First-principles data

H loss from SiHCl$_{3}$* to give SiCl$_{3}$* and H* on the Si-terminated (112) facet of tetragonal-phase MoSi$_{2}$ already carrying 12.1 O adatoms per nm², surface cell area 1.24 nm²
functional: r2SCAN+rVV10//rev-vdW-DF2
remark: the same calculation in rev-vdW-DF2 missed its lab check on clean surfaces' barriers; the layer has a lower arrangement that the search missed; the surface itself rearranges; may include a further rebuilding of the surface; only an estimate, as no saddle converged; it binds differently on the clean surface
E$_{TS}$(covered) − E$_{TS}$(clean), both relative to the gas phase: 0.19 eV